| crystal | case | theory | remark | Ead (negative values indicate attraction to the surface) [eV] |
|---|---|---|---|---|
| MeCHO adsorbed on α-cristobalite SiO2(101) with 4.9 single silanols per nm² | molecularly adsorbed at 0.61 per nm² | HSE06-D3//r²SCAN+rVV10 | the same calculation in r2SCAN+rVV10 missed its lab check; at best metastable, as a reacted form is lower in r2SCAN+rVV10 | -0.74 |